Computed values

## MgHfIr2 [Fm-3m], (110) surface, 4.5 Å film
MS1 results
remark: doubtful: it includes the strain energy of another functional's geometry
surface energy: 2.1 J/m²